Calculated properties

formula & symmetry & case & functional & remark & result \\
\hline
BaSrO4 & Cmmm & +0.5% biaxial strain in the (100) plane & PBEsol & - & lowest optical phonon at the zone centre (negative if imaginary) -120.7 cm⁻¹; mean electronic relative permittivity 3.520; long-wavelength refractive index (mean over directions) 1.876 \\
rhombohedral SnTe$_2$Zn & R$\bar{3}$m, No. 166 & - & PBEsol & - & formation energy -0.22 eV/atom \\
monoclinic F$_8$SnSr$_2$ & C2/m, No. 12 & - & SevenNet-0 (machine-learned potential) & without LO-TO splitting & highest zone-center phonon frequency 570 cm-1 \\
monoclinic Nb$_2$O$_7$Sr$_2$ & C2/m, No. 12 & on the lattice of Ca2Nb2O7 & PBEsol & - & mean distance to the nearest neighbour 1.923 Å; mean distance from the Sr site to its 6 nearest neighbours 2.372 Å \\
trigonal AcLi$_2$NaP$_2$ & P$\bar{3}$m1, No. 164 & - & PBEsol & - & elastic constant C13 25.92 GPa; elastic constant C33 94.90 GPa; elastic constant C44 46.51 GPa; Poisson's ratio (Hill average) 0.184; longitudinal speed of sound in a polycrystal 4.886 km/s; transverse speed of sound in a polycrystal 3.041 km/s \\
cubic Al$_2$CuIr & Fm$\bar{3}$m, No. 225 & - & vdW-DF3-opt2 & - & volume 13.4 Å³/atom \\
SiSn & P63mc & -0.5% biaxial strain in the (0001) plane & GFN1-xTB (tight binding) & - & energy relative to the unstrained cell 0.402 meV/atom; mean in-plane stress, positive in tension -0.490 GPa \\
monoclinic ordered Ge$_{0.25}$Si$_{0.75}$ & Cm, No. 8 & - & LDA & - & volume 20.4 Å³/atom \\